DFT results

With r²SCAN, we obtain for substitutional B on the C site at the C-core vacancy-type Frank partial in carborundum [P6_3mc] (4H polytype, b = 1/4[0001], line direction ⟨11-20⟩, fault plane (0001), lowest-energy core found, one defect every 12.3 Å along the line) a distance between B and its closest neighboring atom at the core, charge 0 of 1.65 Å, a q_Löwdin(B) at the dislocation core, defect charge q = 0 of -0.30 e, a local magnetic moment of B at the dislocation core, charge state 0 (Hirshfeld partitioning) of 0.19 μ_B, a core-centre distance of the minimum-energy site, charge 0 of 0.4 Å and an excess Voronoi volume of its most stable site in the clean dislocation core, for charge state 0 of -14.0 %.